{"formula": "O diffusing along the (112̄1)[11̄00] STGB of hcp Ti", "xc": "GGA-PBEsol", "remark": "the same calculation in r2SCAN missed its lab check", "migration barrier of the interstitial O (along [1-100]) [eV]": 1.93, "migration barrier of the interstitial O (along [11-2-6]) [eV]": 1.93}
{"formula": "O diffusion along the Σ11 (113)[1-10] symmetric tilt grain boundary in bcc Mo", "xc": "RPBE", "remark": "the same calculation in r2SCAN missed its lab check", "migration barrier of the interstitial O (along [1-10]) [eV]": 0.57, "migration barrier of the interstitial O (along [33-2]) [eV]": 2.57}
{"formula": "O diffusion along the coincidence interface of Cu(111) with C-terminated 3C-SiC(-1-1-1)", "case": "13:9 heterointerface supercell, azimuthal angle 13.9°, misfit strain of -1.4% and -1.4% accommodated in SiC", "xc": "GGA-PBEsol", "remark": "the same calculation in r2SCAN missed its lab check; an idealized interface", "migration barrier of the interstitial O (along [-101]) [eV]": 1.32, "migration barrier of the interstitial O (along [1-21]) [eV]": 1.32}